F-terminated α-quartz SiO2(0001) (9.7 F/nm²), etch step (*O)2SiF2 + COF2(g) → (*O)SiF3 + *OCOF (COF2 breaking the Si-O back bond), simulation box with 1.44 nm² in-plane area
functional: transition-state theory on r2SCAN+rVV10
remark: this method missed its lab check on barriers
log10 of the forward rate per vacant site (s⁻¹) from the gas at a reactant partial pressure of 1 Torr and 25 °C: -31.9
log10 of the forward rate per vacant site (s⁻¹) from the gas at a reactant partial pressure of 1 Torr and 250 °C: -18.1
log10 of the forward rate per vacant site (s⁻¹) from the gas at a reactant partial pressure of 1 Torr and 600 °C: -10.6
base-10 logarithm of the first-order rate constant in s⁻¹ for reaction of the adsorbed reactant at 25 °C: -25.5
base-10 logarithm of the first-order rate constant in s⁻¹ for reaction of the adsorbed reactant at 250 °C: -10.1
base-10 logarithm of the first-order rate constant in s⁻¹ for reaction of the adsorbed reactant at 600 °C: -1.9

Si(100)-(2×1), with one Cl on each dimer atom, etch step (*Si)2(*SiCl)SiCl + H2O(g) → (*Si)2SiCl(OH) + *SiHCl (H2O breaking the Si-Si dimer bond), 1.18 nm² cell
functional: transition-state theory on HSE06-D3(BJ)//r2SCAN+rVV10
remark: r2SCAN+rVV10 missed its lab check on barriers
log10 of the forward rate per vacant site (s⁻¹) from the gas at a reactant partial pressure of 1 Torr and 25 °C: -18.2
log10 of the forward rate per vacant site (s⁻¹) from the gas at a reactant partial pressure of 1 Torr and 250 °C: -9.5
log10 of the forward rate per vacant site (s⁻¹) from the gas at a reactant partial pressure of 1 Torr and 600 °C: -4.7

β-Si3N4 (0001) surface with NH2 and NH densities of 6.0 and 6.0 nm⁻², respectively, reaction N-AlEt2* + NH3 → N-AlEt(NH2)* + C2H6 (co-reactant's ligand exchange; following N-H* + AlEt3 → N-AlEt2* + C2H6; the grafted Al is bonded to one N and two NH2 of the surface), slab model with a 1.50 nm² lateral cell
functional: transition-state theory on ωB97M-V//r2SCAN+rVV10
remark: r2SCAN+rVV10 missed its lab check on barriers; a higher saddle may lie on the way; a lower path may exist
log10 of the rate in s⁻¹ per unoccupied site for gas-phase reactant at 1 Torr crossing the barrier at 100 °C: -17.3
log10 of the rate in s⁻¹ per unoccupied site for gas-phase reactant at 1 Torr crossing the barrier at 200 °C: -13.1
log10 of the rate in s⁻¹ per unoccupied site for gas-phase reactant at 1 Torr crossing the barrier at 300 °C: -10.4
log10 of the rate in s⁻¹ per unoccupied site for gas-phase reactant at 1 Torr crossing the barrier at 400 °C: -8.5
log₁₀ of the first-order rate constant for reaction from the adsorbed state, in s⁻¹, at 100 °C: -11.3
log₁₀ of the first-order rate constant for reaction from the adsorbed state, in s⁻¹, at 200 °C: -6.4

otherwise H-covered Si(110), reaction Ge2H6(g) → GeH3* + GeH3* (dissociative adsorption) at two bonded surface atoms (bare Ge and bare Ge), 1.25 nm² cell
functional: transition-state theory on HSE06-D3(BJ)//r2SCAN+rVV10 with a ωB97M-V cluster correction
remark: r2SCAN+rVV10 missed its lab check on barriers
log10 of the rate in s⁻¹ per unoccupied site for gas-phase reactant at 1 Torr crossing the barrier at 400 °C: -1.3
log10 of the rate in s⁻¹ per unoccupied site for gas-phase reactant at 1 Torr crossing the barrier at 600 °C: -0.6
log10 of the rate in s⁻¹ per unoccupied site for gas-phase reactant at 1 Torr crossing the barrier at 800 °C: -0.1
log10 of the rate in s⁻¹ per unoccupied site for gas-phase reactant at 1 Torr crossing the barrier at 1000 °C: 0.3
log₁₀ of the first-order rate constant for reaction from the adsorbed state, in s⁻¹, at 400 °C: 6.1
log₁₀ of the first-order rate constant for reaction from the adsorbed state, in s⁻¹, at 600 °C: 7.5

α-phase Al2O3(0001) surface after hydroxylation, with an areal density of bridging OH of 15.3 nm⁻², reaction O-H* + AlMe3 → O-AlMe2* + CH4 (first ligand exchange), slab model with a 1.37 nm² lateral cell
functional: transition-state theory on ωB97M-V//r2SCAN+rVV10
remark: r2SCAN+rVV10 missed its lab check on barriers
log10 of the rate in s⁻¹ per unoccupied site for gas-phase reactant at 1 Torr crossing the barrier at 400 °C: 3.9
log₁₀ of the first-order rate constant for reaction from the adsorbed state, in s⁻¹, at 100 °C: 1.1
log₁₀ of the first-order rate constant for reaction from the adsorbed state, in s⁻¹, at 200 °C: 3.6
log₁₀ of the first-order rate constant for reaction from the adsorbed state, in s⁻¹, at 300 °C: 5.1
log₁₀ of the first-order rate constant for reaction from the adsorbed state, in s⁻¹, at 400 °C: 6.3

clean Ge(001)-(2×1), reaction SiH4(g) → SiH3* + H* (dissociative adsorption) at the two atoms of one dimer (bare Ge and bare Ge), slab model with a 2.56 nm² lateral cell
functional: transition-state theory on r2SCAN+rVV10
remark: this method missed its lab check on barriers
log10 of the rate in s⁻¹ per unoccupied site for gas-phase reactant at 1 Torr crossing the barrier at 300 °C: 1.2
log10 of the rate in s⁻¹ per unoccupied site for gas-phase reactant at 1 Torr crossing the barrier at 400 °C: 1.5
log10 of the rate in s⁻¹ per unoccupied site for gas-phase reactant at 1 Torr crossing the barrier at 500 °C: 1.7
log₁₀ of the first-order rate constant for reaction from the adsorbed state, in s⁻¹, at 300 °C: 7.6
log₁₀ of the first-order rate constant for reaction from the adsorbed state, in s⁻¹, at 400 °C: 8.2
log₁₀ of the first-order rate constant for reaction from the adsorbed state, in s⁻¹, at 500 °C: 8.8